DFT results

compound; symmetry; case; method; remark; result; experimental value
tetragonal Rb4HCl3; P4/mmm; -; PBE; -; hole mass (harmonic mean over directions) 2.142 m_e; -
hexagonal BaSr2Cl6; P-6; -1.5% biaxial strain in the (0001) plane; PBEsol; doubtful; hole mass (harmonic mean over directions) 1.210 m_e; -
monoclinic ordered Ga0.5Al1.5O3; Cm; +1.6% uniaxial strain along [001]; PBE; -; hole mass (harmonic mean over directions) 3.296 m_e; -
orthorhombic GeTiO4; Cmmm; on the lattice of GeSiO4; PBE; -; hole mass (harmonic mean over directions) 1.483 m_e; -
trigonal ordered Mg0.125Zn0.875S0.75Se0.25; P3m1; +3% biaxial strain in the (0001) plane; PBEsol+D3(BJ); -; hole mass (harmonic mean over directions) 0.402 m_e; -
rhombohedral ScInGa2O6; R3; +3% shear strain between [1-100] and [11-20]; PBE; doubtful; hole mass (harmonic mean over directions) 1.873 m_e; -
tetragonal ordered Ge0.5Si2.5N4; I-4; -2% biaxial strain in the (110) plane; LDA; doubtful; hole mass (harmonic mean over directions) 1.299 m_e; -
tetragonal ordered CdS0.5Se0.5; P-4m2; -; PBEsol; -; "hole mass (harmonic mean over directions) 0.205 m_e; shear modulus (Hill average) 16.42 GPa; Young's modulus (Hill average) 44.96 GPa; elastic constant C11 84.92 GPa; elastic constant C12 35.89 GPa"; -
trigonal ordered Ga0.5Al0.5P; P3m1; -1.6% uniaxial strain along [0001]; r²SCAN; -; hole mass (harmonic mean over directions) 0.422 m_e; -
trigonal BaNbAsO6; P312; -; SCAN; -; hole mass (harmonic mean over directions) 1.537 m_e; -
Cu3In2AlO6; C2/m; -; optB88-vdW; doubtful; hole mass (harmonic mean over directions) 4.375 m_e; -
monoclinic TaVO5; P21/m; at 3 GPa; r²SCAN; -; hole mass (harmonic mean over directions) 2.311 m_e; -
rock-salt calcium monoselenide; -; +0.75% uniaxial strain along [110]; PBE; -; "hole mass (harmonic mean over directions) 0.407 m_e; energy relative to the unstrained cell 0.239 meV/atom; uniaxial stress, positive in tension 0.541 GPa"; -
TiO2-II; Pbcn; +1.5% biaxial strain in the (010) plane; mBJ; -; hole mass (harmonic mean over directions) 2.198 m_e; unstrained TiO2 (anatase, I41/amd): hole mass = 0.8 m_e (298 K)
trigonal ordered W0.25Mo0.75Se1.5Te0.5; P3m1; +2% uniaxial strain along [1-100], other dimensions held; rev-vdW-DF2; -; "hole mass (harmonic mean over directions) 1.147 m_e; energy relative to the unstrained cell 4.085 meV/atom; uniaxial stress, positive in tension 3.098 GPa"; -
rhombohedral ordered Cd0.4Zn0.6S; R3m; -; PBEsol; -; hole mass (harmonic mean over directions) 0.405 m_e; -